With vdW-DF-C09, we obtain for cubic TiNF [F-43m, no. 216] (remark: doubtful: the cell is unstable against strain in DFT) an elastic constant C11 of 518.2 GPa, an elastic constant C12 of 103.5 GPa and an elastic constant C44 of -32.77 GPa.
With optB88-vdW, we obtain for orthorhombic Ti3ZrSi2Ge2 [Pmm2, no. 25] a calculated band gap of 0.00 eV.
Calculations on hexagonal ZrBaSe3 [P63/mmc, no. 194] with r2SCAN yield a formation energy of -1.88 eV per atom.
Calculations on trigonal Zn2AsBr [P3m1, no. 156] with PBEsol (remark: without LO-TO splitting) yield a highest zone-center phonon of 259 cm⁻¹.
With r²SCAN+rVV10, we obtain for Ru3Co2Al5 [P2/m] (+1.5% uniaxial strain along [100]) a calculated band gap of 0.00 eV.
Calculations on tetragonal Al2IrRh [P4/mmm, no. 123] (with the lattice vectors of RhCoAl2) with r2SCAN yield a lowest optical phonon at the zone centre (negative if imaginary) of 150.6 cm⁻¹.
Calculations on a 2D sheet of SnTiZrSe6 with HSE06 yield an ionization energy of 6.20 eV.
With PBE, we obtain for rhombohedral InNaH4 [R-3m, no. 166] a density of 3.382 g/cm³, a mean distance to the nearest neighbour of 2.055 Å, a lattice constant a of 3.871 Å, a lattice constant c of 16.10 Å and a mean distance from the H site to its first shell of neighbours of 2.363 Å.
With SevenNet-0 (machine-learned potential), we obtain for tetragonal RuZrSr2O6 [P4/mbm, no. 127] a formation energy of -2.53 eV per atom.
With PBE, we obtain for hexagonal In2CdGeO6 [P-6m2, no. 187] a density of states within about 0.2 eV of the Fermi level of 0.077 states/eV per atom.
With PBE+D3(BJ), we obtain for tetragonal SnPbO2 [P4mm, no. 99] (uniaxial strain ∥ [001]: +1%) (remark: without LO-TO splitting) a highest zone-center phonon of 430 cm⁻¹.
Calculations on AlBN2 [P-3m1] with PBEsol+D3 yield a calculated band gap of 2.10 eV.